TiGeF6(01-15) in R3 by r2SCAN => E_surf 0.16 J/m2
BaLu2O4 in Pnma, (410) surface by r2SCAN => E_surf 1.22 J/m2
Na3Ca2Th3F18 in I-43m, (211) surface by r²SCAN+rVV10 (remark: perhaps lowered by a distortion) => E_surf 0.67 J/m2
InAlTe2(10-17) in P63mc by r2SCAN (remark: perhaps lowered by a distortion) => E_surf 0.44 J/m2
Mg5TeSe3S in P21, (10-2) surface by r2SCAN => E_surf 0.48 J/m2
SiO2(013) in Ibam by r2SCAN => E_surf 1.83 J/m2 [experiment: SiO2 (amorphous): mean surface energy 0.259 J/m² (296 K, surface in air, HF solution calorimetry)]
Li3Zn2Be2Al3S10(010) in Pna21 by r2SCAN => E_surf 0.58 J/m2
KSc6Zr2N9 in P63/mmc, (0001) surface by r2SCAN (remark: may be polar) => E_surf 2.20 J/m2
CuMg6Ni11O18 in P-1, (10-1) surface by r²SCAN+U => E_surf 1.43 J/m2
body-centered cubic Ta(310) by r2SCAN => E_surf 2.75 J/m2 [experiment: Ta (bcc, Im-3m): mean surface energy 2.8 J/m²]
NaWS3 in P-1, (110) surface by r²SCAN+rVV10 => E_surf 0.24 J/m2
Li2Ca11Mg21Ga2O36(10-10) in P3m1 by r2SCAN (remark: may be polar) => E_surf 1.92 J/m2
Tl3In2AlSe6(110) in I4/mcm by r²SCAN+rVV10 (remark: may be polar) => E_surf 0.63 J/m2
Hf2ReIr in Fm-3m, (111) surface by r2SCAN => E_surf 2.97 J/m2
Cu3O4(110) in P-1 by r2SCAN => E_surf 0.72 J/m2
TaSn2 in Fddd, (010) surface by PBEsol => E_surf 1.41 J/m2
HfZr3O8(001) in P-42m by r2SCAN => E_surf 1.42 J/m2
Li4RhH5(110) in I4/m by r2SCAN => E_surf 0.61 J/m2
GdIn6GaSe20(001) in P1 by r²SCAN+rVV10 => E_surf 0.23 J/m2
RbGa4O(OH)3F8(20-1) in Cm by r2SCAN => E_surf 0.55 J/m2
NdB3N4(10-11) in P-62c by r2SCAN => E_surf 1.68 J/m2
LiAsTeO6 in P42nm, (110) surface by r2SCAN => E_surf 1.09 J/m2
CuMg3AlTe5(11-20) in P3m1 by r²SCAN+rVV10 => E_surf 0.48 J/m2
MgB2N2 in R-3m, (10-14) surface by r2SCAN => E_surf 0.47 J/m2
NaV3N4(0001) in P-3m1 by r2SCAN => E_surf 1.17 J/m2
LiPtBi(10-12) in P63/mmc by r²SCAN+rVV10 => E_surf 0.68 J/m2
CaYSc4O8(001) in Pmn21 by r2SCAN => E_surf 1.21 J/m2
Ni2BeSi(110) in Fm-3m, spin polarization neglected by r2SCAN => E_surf 1.76 J/m2
Ta35WN18(1-10) in P1 by r2SCAN => E_surf 2.87 J/m2
BeTe(11-21) in P63mc by r2SCAN (remark: may be polar) => E_surf 0.58 J/m2
BaHfW2O6(131) in Amm2 by r2SCAN (remark: may be polar) => E_surf 1.50 J/m2
Ba2InTaO6 in Fm-3m, (311) surface by r2SCAN => E_surf 1.32 J/m2